1. an As dangling bond (backed by one As, one Ga and one In) with added H near the interface of Al2O3 on As-terminated In0.5Ga0.5As(001), 0.9 Å into the In0.5Ga0.5As from interface 1, the upper As-terminated (001) face of In0.5Ga0.5As against Al2O3: HSE06 (remark: one site in one model; shallow levels aren't counted; a lower structure may be missing) stable charge across the gap of In0.5Ga0.5As 0.00 e